Computed values

[DFT (r2SCAN)] wurtzite aluminum nitride (P6_3mc, no. 186), Ca–vacancy defect pair (CaAl–VN), charge -2, atom: Al with 3 N at 1.92 to 1.98 Å, 1.9 Å from the defect (remark: the vacancy's electrons may be shared out unevenly): ground-state q_Bader(Al) = 1.19 e, change in Al Bader charge relative to the perfect crystal = -1.21 e
[DFT (r2SCAN)] niobium trialuminide (NbAl3) (I4/mmm, no. 139), D0₂₂ phase: Bader charge of Al on the site with 8 Al and 4 Nb neighbors = 0.14 e
[DFT (r2SCAN)] alpha-alumina, Ga–N defect pair (GaAl–NO), charge state +3: mean Bader charge on 2 Al atoms at 2.1 Å from the defect centre = 2.51 e, Bader charge on a single O atom at 2.1 Å from the defect centre = -1.58 e, Bader charge on a single O atom at 2.2 Å from the defect centre = -1.08 e, net Bader charge of one oxygen atom located 2.3 Å from the center of the defect, for the lower-valued of 2 kinds of site there = -1.61 e, partial charge q from Bader analysis of one O atom 2.3 Å away from the defect center, the higher in signed value of 2 types there = -1.54 e, Bader charge on a single Al atom at 2.5 Å from the defect centre = 2.50 e
[DFT (r2SCAN)] interstitial Al in amorphous Hf2Si2O5N2, in the +1 charge state, mean over the most stable site of each cell (remark: a learned potential made the glass; charge or spin leaves the guest in some cells): net atomic charge of Al from Bader analysis = 2.56 e, total magnetisation = 0.0 Bohr magnetons
[DFT (r2SCAN)] trinickel silicide (Ni3Si) (Pm-3m, no. 221), Al diffusing by the vacancy mechanism, Ni-site substitutional–vacancy pair, vacancy also on the Ni site: Bader charge of Al in the lowest-energy configuration = 2.15 e, local magnetic moment on Al in the most stable configuration = 0 Bohr magnetons, ground-state relaxation volume = 0.3 Å^3, closest Al-Ni contact in the lowest-energy structure = 2.37 Å, closest Al-Si contact in the lowest-energy structure = 2.56 Å
[r²SCAN on r²SCAN+rVV10 geometries] hydroxylated (001) surface of monoclinic HfO2 with 7.6 bridging OH groups per nm², Al atom (in AlCl2; bonded to 2 Cl, and to 3 O of the surface) of the adsorbed product of the step O-H* + AlCl3 → O-AlCl2* + HCl, θ = 0.95 nm⁻² (remark: the product may have lower forms): Bader atomic charge q(Al) in the electronic ground state = 2.46 e, net Bader charge of the core-ionized aluminum atom, core-hole charge included = 2.78 e, Bader electron gain ΔN of the adsorbate in response to core ionization (overestimates the transferred charge) = 0.34
[r²SCAN on r²SCAN+rVV10 geometries] pristine aluminum (111) substrate, surface Al atom (bonded to H and 9 Al; level with the adsorbate-free surface's top heavy atom) beside the adsorbed product of the step OMe* → H2C=O* + H* (earlier: OMe is adsorbed alone), θ = 0.91 nm⁻² (remark: the product may have lower forms): Bader atomic charge q(Al) in the electronic ground state = 0.41 e, net Bader charge of the core-ionized aluminum atom, core-hole charge included = -1.04 e
[r²SCAN on r²SCAN+rVV10 geometries] bare Ir(111), Al atom (bonded to H and 2 C) of intact adsorbed AlHMe2, coverage 0.98 per nm² (remark: at best metastable, as a reacted form is lower): Bader atomic charge q(Al) in the electronic ground state = 2.21 e
[r²SCAN on r²SCAN+rVV10 geometries] clean NiAl(110), surface Al atom (bonded to 6 Ni and 4 Al, and to O of the adsorbate; 0.1 Å above the adsorbate-free surface's top heavy atom) beside intact adsorbed phenol, θ = 1.08 nm⁻²: Bader atomic charge q(Al) in the electronic ground state = 1.68 e, net Bader charge of the core-ionized aluminum atom, core-hole charge included = 0.20 e
[DFT (r2SCAN)] monoclinic zirconia, Al–Si defect pair (AlZr–SiZr), charge -1, atom: Al with 6 O at 1.86 to 2.00 Å, part of the defect: ground-state q_Bader(Al) = 2.52 e
[DFT (r2SCAN)] hexagonal lanthanum oxide, Al–Sr defect pair (AlLa–SrLa), charge -1, atom: Al with 4 O at 1.79 to 1.81 Å, part of the defect: ground-state q_Bader(Al) = 2.45 e
[DFT (r2SCAN)] ordered Hf0.5Zr0.5O2 (Pc, no. 7), Al–La defect pair (AlZr–LaHf), polar orthorhombic phase, Hf and Zr in alternate (001) planes, charge -2, atom: Al with 5 O at 1.81 to 2.01 Å, part of the defect: ground-state q_Bader(Al) = 2.50 e
[r²SCAN on r²SCAN+rVV10 geometries] pristine platinum (111) substrate, Al atom (in CH3Al; bonded to C, and to 3 Pt of the surface) of reacted AlMe3 (split into CH3Al (on Pt) and 2 × CH3 (on Pt)), θ = 0.94 nm⁻² (remark: other products may be lower): Bader atomic charge q(Al) in the electronic ground state = 2.12 e, net Bader charge of the core-ionized aluminum atom, core-hole charge included = 1.57 e, Bader electron gain ΔN of the adsorbate in response to core ionization (overestimates the transferred charge) = 1.41